Computed values

Q: What does PBEsol give for the band of the rock of SiH2 bonded to two Si (mixed with the wag of H bonded to two Si; motion of the slab's own bonds; one mode per cell) at the reacting site after the step Si2H6(g) → Si2H5* + H* (at the two atoms of one dimer (bare Si and bare Si)) on bare Si(001) slab with the (2×1) reconstruction (2.4 nm² cell) (remark: the product may have lower forms)?
A: The harmonic wavenumber is 463 cm-1.

Q: What does ωB97X-D3(BJ) give for gaseous CH2ClCH2Cl⁻ (doublet, in loosely held pieces, anion of: 1,2-dichloroethane)?
A: The shortest C-Cl distance is 1.904 Å, the shortest C-H distance is 1.084 Å and the C-C distance is 1.451 Å.

Task: estimate the HSE06-D3(BJ)//r²SCAN+rVV10 result for the reaction Ge-H* + PCl3 → Ge-Cl* + PHCl2 on H-capped germanium (100)-(2×1) surface, one H on each atom of the dimers (1.28 nm² cell) (remark: r2SCAN+rVV10 missed its lab check on barriers).
Answer: activation barrier (from the adsorbed state) 1.23 eV and transition-state energy (relative to the separated reactants) 0.75 eV

Task: estimate the HSE06-D3(BJ)//r²SCAN+rVV10 result for the reaction O-H* + Ru(C6H6)(chd) → O-Ru(C6H6)(chd·H)* (Ru(C6H6)(chd) = (benzene)(1,3-cyclohexadiene)ruthenium) on amorphous WO3 with 4.1 OH per nm² (a model of tungsten's native oxide) (1.46 nm² cell) (remark: not checked against measurements; one patch of a glass that a learned potential made).
Answer: reaction energy (from the separated reactants to the adsorbed products) -1.30 eV

Task: estimate the ωB97M-V/C-PCM//B3LYP-D4 result for the aqueous cleavage of the Ti-N bond of Ti(OOH)(OH)2-NHTi(OH)3 (a cluster model of titanium nitride in peroxide) by H3PO4 (3 further explicit waters, etchant at 1 mol/L, a path on which the metal first binds the new group) (remark: this method missed its lab check; the metal has fewer neighbors than in many solids, so may react far more easily than its film; the metal may hold too few waters; ωB97M-V's barriers on metals are below measured ones; forms with a further bridge, which can be much lower, were left out).
Answer: Gibbs energy barrier at 25 °C (largest rise from the reactants or any minimum reached first) 59.2 kJ/mol and log10 of the Eyring rate per bond in s⁻¹ (25 °C, 1 mol/L of etchant) 2.4

Q: What does PBE0-D3(BJ) on r²SCAN+rVV10 geometries give for the reaction Si-H + HF → Si-F + H2 of one molecule with one Si-H bond in amorphous H12Si108 (a-Si:H, 10 at.% H) (at one 1.49 Å bond picked for a low transition state, with the attacked Si bonded to H at 1.49, H at 1.49, Si at 2.30 and Si at 2.30 Å, and the leaving H to Si at 1.49 Å, the 1st of 2 such) (remark: not checked against measurements; a learned potential made the glass; some cells of the glass have a lower form)?
A: The energy of the molecule beside the bond before it reacts (relative to the free gas and the empty glass) is -0.33 eV.

Task: estimate the LAK on r²SCAN geometries result for a Zn atom (bonded to 4 O at 1.87 to 2.35 Å) in amorphous In-Ga-Zn-O (In:Ga:Zn = 2:2:1) (defect-free, quenched sample 2) (remark: such values missed their lab check; a learned potential made the glass; the sign means little, as η is near 1).
Answer: quadrupole coupling C_Q of ⁶⁷Zn 34.1 MHz

Q: What does rev-vdW-DF2 give for a (130)-oriented surface of zirconium disilicide (Cmcm, no. 63) (outer planes as cut: Si/Zr/Si/Si at depths of 0.0/0.1/0.3/1.7 Å, axes: 3.7 × 14.8 × 3.7 Å) (remark: not checked against measurements)?
A: The surface energy is 2.6 J/m2.

Q: What does LAK on r²SCAN geometries give for an O atom (neighbours Ga at 1.80 Å (which has 4 O), In at 2.13 Å (5 O), In at 2.15 Å (5 O); 3.21 Å from the defect) at an O vacancy (charge +1; the missing O was bonded to 3 In and 1 Zn; nearest metals Zn at 1.8 Å, In at 2.1 Å, In at 2.2 Å, In at 2.8 Å and Zn at 3.0 Å) in amorphous In-Ga-Zn-O (In:Ga:Zn = 5:1:3) (remark: not checked against measurements; a learned potential made the glass; it may ionize in a larger cell; this form is never the stable one in HSE06)?
A: The isotropic ¹⁷O hyperfine coupling is -63.0 MHz, the principal ¹⁷O hyperfine value (smallest in size) is -57.3 MHz, the principal ¹⁷O hyperfine value (middle in size) is -57.6 MHz and the principal ¹⁷O hyperfine value (largest in size) is -74.3 MHz.

Task: estimate the vdW-DF2 result for EtCOOH adsorbed on bare Co(0001) (coverage 1.19 per nm², intact) (remark: the same calculation in r2SCAN+rVV10 missed its lab check).
Answer: adsorption energy (negative if bound) -0.53 eV

Task: estimate the B3LYP-D4/C-PCM with no outer waters result for [Cu(CH3O3S)(H2O)5]⁺(aq) (octahedral, doublet, ligand bound by 1 sulfuryl O; ligand, in any protonation state: methanesulfonate).
Answer: bond length from Cu to the ligand's sulfuryl O 2.016 Å, shortest bond length from Cu to water 2.024 Å and longest bond length from Cu to water 2.333 Å

Q: What does PBE0-D3(BJ)//ωB97X-D3(BJ) give for the gas-phase dissociative electron attachment e⁻ + InMe2Cl → InMeCl⁻ + CH3 (remark: not checked against measurements)?
A: The thermochemical threshold energy at 0 K is 0.55 eV.

Task: estimate the PBE0-D3(BJ)/SMD//B3LYP-D4 with 12 explicit outer waters result for the aqueous-phase conversion of [TiCl3(OH)(H2O)2] to [TiCl4(H2O)2] with uptake of Cl⁻ and H⁺ and release of H2O (remark: not checked against measurements, and ωB97M-V/SMD's mean absolute error on binding constants is 1.8 log units).
Answer: log10 of the equilibrium constant at 25 °C -7.4

Task: estimate the rev-vdW-DF2//r²SCAN+rVV10 result for the reaction Ge2H6 → GeH3* + GeH3* (opening one of the surface's Si-O bonds) on dried a-SiO2 with strained, exposed Si sites and 1.4 free OH/nm² (1.45 nm² cell) (remark: not checked against measurements; one patch of a glass that a learned potential made; the slab has a lower form).
Answer: reaction energy (from the separated reactants to the adsorbed products) -0.50 eV

Task: estimate the optB88-vdW//rev-vdW-DF2 result for *CH3CH2CH → *CH3CH2C + *H over Ir(211) (remark: the same calculation in rev-vdW-DF2 missed its lab check).
Answer: activation barrier from the adsorbed reactant 0.38 eV

Q: What does TASK on r²SCAN geometries give for Si3Ge (P-4m2) doped with boron to 7.5×10²⁰ cm⁻³ (2.08% of the silicon sites) (ordered alloy, periodic array of neutral dopants, site beside 4 Si, at the undoped r2SCAN lattice, site symmetry -42m, no spin-orbit coupling) (remark: not checked against measurements; another form is close in energy, and other methods may prefer it)?
A: The Fermi level below the valence band edge (undoped host with as many holes in rigid bands) is 0.318 eV and the density of states at the Fermi level (undoped host with as many holes in rigid bands) is 4e+21 per eV per cm³.

Task: estimate the rev-vdW-DF2 result for adsorbed CH3CCH on silicon-terminated MoSi2(10-11) (hexagonal polymorph) (remark: this method missed its lab check).
Answer: adsorption energy (negative if bound) -2.63 eV and formation energy (against CH4(g) and H2(g)) 2.21 eV

Q: What does PBEsol ΔSCF on r²SCAN+rVV10 geometries give for a surface N atom (bonded to H and 2 Si; accepting an H bond from O, donating an H bond to O; 1.4 Å below the surface's top heavy atom; one of 9 alike) of β-Si3N4(0001) with 6.0 OH and 6.0 NH per nm² (remark: its lab check passed, but had no case like this; the surface is metastable, as it has a lower form)?
A: The core-level N 1s binding energy (from the vacuum level, calibrated to one measured line) is 403.66 eV and the core-level N 1s binding-energy shift (relative to the substrate's own line) is 0.74 eV.

Q: What does PBEsol + Boltzmann transport with a constant mean free path give for moncheite (platinum ditelluride) (r2SCAN structure) (remark: not checked against measurements; without dispersion, so weakly bound layers or chains may lie too far apart)?
A: The transverse orbital magnetoresistance Δρ/ρ (averaged over three axes, with field times mean free path at 100 T nm) is 2.0 %, the transverse orbital magnetoresistance Δρ/ρ (averaged over three axes, with field times mean free path at 1000 T nm) is 61 %, the longitudinal orbital magnetoresistance Δρ/ρ (averaged over three axes, with field times mean free path at 100 T nm) is 1.5 % and the longitudinal orbital magnetoresistance Δρ/ρ (averaged over three axes, with field times mean free path at 1000 T nm) is 47 %.

Q: What does transition-state theory on optB88-vdW//r²SCAN+rVV10 give for bis(cyclopentadienyl)ruthenium adsorbed on bare (111) face of platinum (1.07 nm² cell) (remark: not checked against measurements; crowded by its periodic images; its electronic state is in doubt; the adsorbed molecule has a nearly broken bond)?
A: The Arrhenius activation energy of molecular desorption (250 °C) is 1.78 eV, the log10 of the rate constant of molecular desorption in s⁻¹ (150 °C) is -3.1, the log10 of the rate constant of molecular desorption in s⁻¹ (250 °C) is 1.0, the log10 of the rate constant of molecular desorption in s⁻¹ (350 °C) is 3.7 and the log10 of the rate constant of molecular desorption in s⁻¹ (450 °C) is 5.6.

Task: estimate the r²SCAN result for amorphous indium zinc oxide (In:Zn = 1:1 in atomic ratio) with interstitial oxygen (at a site where it rests at charge 0 as a peroxide ion, with O bonded to Zn at 2.01 Å, Zn at 2.09 Å, In at 2.22 Å, and O bonded to In at 2.15 Å, In at 2.46 Å) (remark: a learned potential made the glass; not checked against measurements, and a related check on crystals missed; one site in one model).
Answer: transition level above valence band (0/-2) 0.25 eV

Task: estimate the r²SCAN result for an unsupported 1.79-nm-thick nanosheet with (100) faces, made of copper (Fm-3m, no. 225) (10 atomic layers, 300 K, current along [001]) (remark: not checked against measurements).
Answer: ballistic conductance per width 24.9 G₀/nm, ballistic conductance per cross-sectional area 1.08 ×10¹⁵ S/m², ratio to the bulk's ballistic conductance per area 0.976 and ratio to the bulk's conductivity (at the same constant relaxation time) 0.941

Q: What does scalar-relativistic r²SCAN give for the Si–Nb pair (neutral atoms, isolated) (lowest electronic state found, the interaction energy over the bare nuclei's repulsion) (remark: not checked against measurements)?
A: The screening function (1.8 Å apart) is -7.18e-06 and the screening function (2 Å apart) is -0.000521.

Q: What does transition-state theory on RPBE//r²SCAN+rVV10 give for the reaction PH3(g) → PH2* + H* (dissociative adsorption) at the two atoms of one dimer (bare Si and bare Si) on clean Si(001)-2×1, with one As atom just under the site (2.36 nm² cell) (remark: r2SCAN+rVV10 missed its lab check on barriers)?
A: The log10 of the rate of crossing the barrier in s⁻¹ (from the gas at 1 Torr, per free site, 400 °C) is 1.3, the log10 of the rate of crossing the barrier in s⁻¹ (from the gas at 1 Torr, per free site, 600 °C) is 1.5, the log10 of the rate of crossing the barrier in s⁻¹ (from the gas at 1 Torr, per free site, 800 °C) is 1.7, the log10 of the rate of crossing the barrier in s⁻¹ (from the gas at 1 Torr, per free site, 1000 °C) is 1.9, the log10 of the rate constant of crossing the barrier in s⁻¹ (from the adsorbed state, 400 °C) is 7.7 and the log10 of the rate constant of crossing the barrier in s⁻¹ (from the adsorbed state, 600 °C) is 8.8.

Q: What does PBE0-D3(BJ) give for the gas-phase reaction Cr(CO)5(SMe2) → Cr(CO)4(SMe2) + CO?
A: The Cr-C distance to the leaving ligand in the reactant is 1.888 Å, the total Wiberg-Mayer bond order to the leaving ligand is 0.78, the relaxed force constant of the bond that breaks is 236 N/m, the Bader charge on the leaving ligand in the reactant is -0.23 e and the electronic dissociation energy to unrelaxed fragments is 188 kJ/mol.

Q: What does scalar-relativistic Hartree-Fock give for the Kr–Tl pair (neutral atoms, isolated) (lowest electronic state found, relative to the separate atoms) (remark: not checked against measurements; lacks spin-orbit coupling, which matters here)?
A: The interaction energy (1.8 Å apart) is 14.13 eV, the interaction energy (2 Å apart) is 7.537 eV, the interaction energy (2.2 Å apart) is 4.115 eV, the interaction energy (2.4 Å apart) is 2.282 eV, the interaction energy (2.6 Å apart) is 1.277 eV and the interaction energy (2.8 Å apart) is 0.717 eV.

Q: What does rev-vdW-DF2 give for H2O/C49-TiSi2(021) (Si-terminated, a < c < b)?
A: The shortest bond from adsorbate O to surface Ti is 2.37 Å and the O-H bond length within the adsorbate is 0.98 Å.

Task: estimate the HSE06 on r²SCAN+rVV10 geometries result for an unsupported 6-cation-layer ZrO2 (100) slab cleaved from the monoclinic P21/c phase (with 2 × (O added as a peroxide) on each face per 28 Å² cell) (remark: not checked against measurements; the k-mesh can miss a band edge).
Answer: ionisation energy (mean of both faces) 8.73 eV, electron affinity (mean of both faces) 4.61 eV and calculated band gap (counting any surface states) 4.1 eV

Task: estimate the B3LYP-D4/C-PCM result for the fourth intermediate in the aqueous cleavage of the Si-N bond of Si(NHSiH3)2(OH)-NHSiH3 (a cluster model of silicon nitride) by HF with H3PO4 (3 further explicit waters, etchant at 1 mol/L, its parts already together, associative path; at this point: adduct).
Answer: Si-N distance (bond to the leaving group) 1.793 Å, Si-F distance (new bond) 1.724 Å and angle between the new bond and the bond to the leaving group 90 degrees

Q: What does HSE06-D3(BJ)//r²SCAN+rVV10 give for the ligand transfer F* + AlCl(CH3)2 → Cl* + AlF(CH3)2, which hands Cl to a top Ga atom (originally bonded to 3 F and 2 O; already with 2 Cl in place of as many F) on fluorinated β-Ga2O3 (010) surface with an F coverage of 11.6 nm⁻² (1.37 nm² cell) (remark: r2SCAN+rVV10 missed its lab check on barriers; a higher saddle may lie on the way; the surface is metastable, as it has a lower form)?
A: The activation barrier (from the adsorbed state) is 0.80 eV and the transition-state energy (relative to the separated reactants) is -1.34 eV.

Task: estimate the scalar-relativistic MP2 result for the N–Ni pair (neutral atoms, isolated) (lowest electronic state found, head-on collision, by centre-of-mass energy) (remark: not checked against measurements; far from CCSD(T), as second order isn't enough).
Answer: distance of closest approach (at 1 eV) 1.209 Å and distance of closest approach (at 3 eV) 1.171 Å

Task: estimate the r²SCAN result for a P(N)-H(i) pair in gallium nitride (charge +1, atom: P with 4 Ga at 2.18 to 2.25 Å, part of the defect).
Answer: Bader charge of P (ground state) -1.02 e